First-principles data

| crystal | system | method | remark | result |
|---|---|---|---|---|
| amorphous SiO2 with 4.1 OH per nm² | band of the twist of CH2 bonded to C and N (mixed with the wag of CH2 bonded to C and N; the higher in wavenumber of 2 such; one mode per cell) at the reacting site before the step O-H* + (O)2Hf(NEtMe)2* → (O)3Hf(NEtMe)* + HNEtMe (earlier: Hf(NEtMe)4 binds at O-H and loses NEtMe as HNEtMe, then the grafted group loses NEtMe as HNEtMe to another O-H), 1.5 nm² cell | rev-vdW-DF2 | such values missed their lab check in r2SCAN+rVV10; one small patch, and a learned potential made the glass | harmonic wavenumber 1294 cm-1 |
| (0001) surface of β-Si$_{3}$N$_{4}$ bearing 6.0 NH$_{2}$ and 6.0 NH per square nanometer | band of the symmetric Si-N stretch of N bonded to Hf and two Si (one mode per cell) at the reacting site before the step N-H* + N-Hf(NH2)3* → (N)2Hf(NH2)2* + NH3 (earlier: HfCl4 binds at N-H and loses Cl as HCl, then NH3 replaces the grafted group's Cl with NH2, releasing HCl (three times)), cell covering 1.5 square nanometres | r2SCAN+rVV10 | such values missed their lab check in r2SCAN+rVV10 | harmonic wavenumber 830 cm-1 |
| a-InGaZnO$_{4}$ with 6.9 surface OH sites per nm² | band of the Si-O stretch of O bonded to Ga and Si (one mode per cell) at the reacting site before the step O-H* + O-Si(SiCl3)Cl2* → (O)2Si(SiCl3)Cl* + HCl (earlier: Si2Cl6 binds at O-H and loses Cl as HCl; SiCl3 = trichlorosilyl), cell covering 1.2 square nanometres | DFT-PBEsol | such values missed their lab check in r2SCAN+rVV10; one small patch, and a learned potential made the glass | harmonic wavenumber 1043 cm-1 |
| clean Si(001)-2×1, with its top two layers of Ge | band of the Ge-H stretch of GeH bonded to three Ge (one mode per cell) at the reacting site after the step AsH3(g) → AsH2* + H* (at the two atoms of one dimer (bare Ge and bare Ge)), 2.4 nm² cell | r2SCAN+rVV10 | the product may have lower forms | harmonic wavenumber 2071 cm-1; anharmonic wavenumber (Morse estimate) 1990 cm-1; harmonic wavenumber with D in place of H 1475 cm-1 |
| OH-covered monoclinic HfO$_{2}$($\bar{1}$11) (2.3 terminal OH nm⁻², 2.3 bridging OH nm⁻²) | band of the symmetric Mo-O stretch of O bonded to Hf and Mo (one mode per cell) at the reacting site after the step O-MoO2Cl* + H2O → O-MoO2(OH)* + HCl (earlier: MoO2Cl2 binds at O-H and loses Cl as HCl), cell covering 1.3 square nanometres | rev-vdW-DF2 | such values missed their lab check in r2SCAN+rVV10; the product may have lower forms | harmonic wavenumber 854 cm-1 |
| Ru(0001) with 0.25 ML of O in hcp hollows, (2×2) | band of the C-C stretch of CH bonded to two C and Ru (mixed with the bend of CH bonded to two C and Ru; skeletal bend at Ru bonded to two C and 9 Ru; the 4th highest in wavenumber of 4 such; one mode per cell) at the reacting site after the step RuCp2 → Ru(C5H5)* + C5H5*, cell covering 1.0 square nanometres | DFT-PBEsol | such values missed their lab check in r2SCAN+rVV10; the product may have lower forms | harmonic wavenumber 991 cm-1 |
| GaN(10-10), with one NH2 on each top Ga and one H on each top N | band of the Ga-N stretch of NH2 bonded to Ga (mixed with the antisymmetric Ga-N stretch of NH bonded to three Ga; 6 modes per cell), 1.0 nm² cell | r2SCAN+rVV10 | - | harmonic wavenumber (intensity-weighted mean) 616 cm-1; harmonic wavenumber with D in place of H 590 cm-1 |
| Mo(110) with no preadsorbed species | band of the torsion of CH3 bonded to three Mo (one mode per cell) at the reacting site after the step Pt(MeCp)Me3 → Pt(MeCp)Me2* + Me*, cell covering 1.1 square nanometres | rev-vdW-DF2 | such values missed their lab check in r2SCAN+rVV10; other bonds also changed, which the equation doesn't show; the product may have lower forms | harmonic wavenumber 395 cm-1 |